Simulation summary

formula  case  method  remark  distance from the attacked P to the double bond's O [Å]  d(P–H) between the attacked atom and the attacking atom from the molecule [Å]  distance between the attacking H of the molecule and the transferred H [Å]  distance from the double bond's O to the transferred H [Å]
PSG with a cation fraction P/(P + Si) of 1/9 (model Si32P4O74)  reaction P=O + H2 → P(H)-OH of one molecule with one P=O bond, at one 1.46 Å bond picked for a low transition state, with the attacked P bonded to 4 O, and the double bond's O to 1 P, with the molecule beside it, before it reacts  r2SCAN+rVV10  the glass is a bond-switching model  1.46  6.13  0.75  4.65